First-principles data

1. Ba2PdInO6 [Fm-3m]: DFT (r2SCAN) absorption cross section per unit volume of a small sphere in water from 400 to 700 nm 13 μm²/μm³, absorption cross section per unit volume of a small sphere in water from 700 to 1350 nm 3.0 μm²/μm³
2. Ta5CuS [F-43m]: DFT (r2SCAN) absorption cross section per unit volume of a small sphere in water from 400 to 700 nm 11 μm²/μm³, absorption cross section per unit volume of a small sphere in water from 700 to 1350 nm 4.2 μm²/μm³